Calculated properties

We ran HSE on a Bi_Mg center in wurtzite MgSe (sublattice concentration 1/24) and found that its calculated widest gap near the Fermi level is 1.508 eV, its calculated gap between filled and empty levels is 1.255 eV, its net spin moment of the cell is 1 μB and its largest spin moment on one atom is 0.374 μB. Experiment gives undoped MgSe (zinc blende, F-43m) a band gap of 4.05 eV (300 K).
We ran r²SCAN on the (101̄0) surface of ZrNiAl (space group P6̄2m, #189) (film thickness 17.8 Å) and found that its surface energy is 2.28 J/m2.
When Ca₂Ni₂Zn (space group Immm, #71) is calculated with GGA-PBEsol, the calculated band gap is 0.00 eV.
We ran r²SCAN+rVV10 on CuAl2-type Ta₂Ni and found that its density of states within about 0.4 eV of the Fermi level is 0.834 states/eV per atom.
We ran PET-OMat-S (machine-learned potential) on the (110) surface of Fe₄PtPd₂Ni₃ (space group P4mm, #99) (film thickness 7.4 Å) and found that its surface energy is 2.00 J/m2.
We ran HSE on a film with its surfaces parallel to the (100) planes of SrAuP (slab thickness of about 8 Å, indexed in the ordered cell, Au atoms nearest the surface replaced with Hg) (remark: doubtful: this k-mesh is coarse for a metal) and found that its work function is 3.15 eV.
When the (101̄0) surface of Pb₃Sn₃S₂Se₄ (space group P3̄m1, #164) (film thickness 3.6 Å) is calculated with vdW-DF3-opt1 (remark: doubtful: it includes the strain energy of another functional's geometry), the surface energy is 0.57 J/m2.
We ran GGA-PBEsol on the (101̄0) surface of HfZr₂Co₃ (space group P3̄m1, #164) (film thickness 11.5 Å) and found that its density of states within about 0.2 eV of the Fermi level is 0.931 states/eV per atom, its spin polarisation near the Fermi level is -1.55 % and its largest spin moment on one atom is 0.552 μB.
We ran r²SCAN on the (112̄0) surface of BaSrPdAl (space group R3m, #160) (film thickness 4.4 Å) and found that its surface energy is 0.54 J/m2.
When a neutral N interstitial in TaNb6In (space group Pm-3) (32-atom cell, from the pure elements) is calculated with GGA-PBEsol, the defect formation energy is -1.38 eV.
We ran HSE on a neutral Au_Mg center in SrMg₂ScAu₄ (space group R3̄m, #166) (32 atoms per supercell, pure elements as reference) (remark: doubtful: it includes the strain energy of another functional's geometry) and found that its defect formation energy is 0.33 eV.
When Fe₁₃Sn₂Ge (space group P4/mmm, #123) is calculated with SCAN+rVV10, the net moment is 2.11 μB/atom.
We ran r²SCAN+D3(BJ)-ATM on a neutral Oᵢ center in FrCu₃S₂ (space group P3̄m1, #164) (36 atoms per supercell, pure elements as reference) and found that its defect formation energy is -0.17 eV.
We ran r²SCAN on the (110) surface of Ta2S3 (space group P21/m) (5.7 Å film) and found that its surface energy is 0.43 J/m2.
When Mg₉AlPd₄Cu₂ (space group P1, #1) (close dopant pair) is calculated with GGA-PBEsol (remark: doubtful: the reference from which the result counts may be unsound), the interaction energy of the pair (negative for attraction) is 0.094 eV.
We ran vdW-DF-C09 on the (110) surface of Rh₄Co (space group I4/m, #87) (film thickness 8.3 Å) and found that its work function is 4.60 eV.